DFT results

Crystal, Symmetry, Case, Method, Result
As2ScV, "R-3m, rhombohedral", under biaxial strain of +0.8% in the (0001) plane, PBEsol, strain normal to the (0001) plane -0.758 %
CrNb3S6, "P6_322, hexagonal", non-spin-polarized, PBE, density of states within about 0.4 eV of the Fermi level 0.496 states/eV per atom